First-principles data

When a neutral P atom on As's site in bare AlAs(110) surface (lateral cell area of 1.36 nm²) is calculated with ωB97M-V//r2SCAN+rVV10 (remark: r2SCAN+rVV10 missed its lab check), the ΔE_seg(L6→L1, the top layer), negative for favourable segregation is 0.15 eV, the ΔE_seg from layer 6 to layer 2, negative when the atom prefers layer 2 is -0.01 eV, the ΔE_seg from layer 6 to layer 3, negative when the atom prefers layer 3 is 0.03 eV and the segregation energy from layer 6 to layer 4, negative if favorable is 0.00 eV. When a neutral Te atom on Sb's site in bare GaSb(110) surface (lateral cell area of 1.58 nm²) is calculated with r2SCAN+rVV10 (remark: this method missed its lab check; may include the trapping of the dopant's carrier), the ΔE_seg(L6→L1, the top layer), negative for favourable segregation is -0.83 eV, the ΔE_seg from layer 6 to layer 2, negative when the atom prefers layer 2 is -0.36 eV, the ΔE_seg from layer 6 to layer 3, negative when the atom prefers layer 3 is -0.23 eV and the segregation energy from layer 6 to layer 4, negative if favorable is -0.19 eV.